Calculated properties

DFT-HSE06 run on BSi2As (I-42d, tetragonal), (110) facet, 3.6 Å film finished: calculated band gap E_g = 0.73 eV
HSE06+D3(BJ) run on TiMoSe4 (C2/m, monoclinic), nanosheet, 1 layer finished: calculated band gap E_g = 0.00 eV
DFT-HSE06 run on MoIr2 (I41/amd, tetragonal) finished: calculated band gap E_g = 0.00 eV
DFT-PBEsol run on CoPd3PtNi4 (Fmm2) finished: calculated band gap E_g = 0.00 eV
HSE06+D3(BJ) run on 1T-HfSe2 (P-3m1) finished: calculated band gap E_g = 1.17 eV; vs experiment: band gap = 1.1 eV
DFT-PBEsol run on NiAgCu4 (P-3m1), (10-10) surface, 9.0 Å film finished: calculated band gap E_g = 0.00 eV
PBEsol+SOC run on NaCl-type neptunium arsenide finished: calculated band gap E_g = 0.00 eV
DFT-HSE06 run on ScBi3Se6 (P21/m, monoclinic), (010) facet, 4.0 Å film finished: calculated band gap E_g = 1.89 eV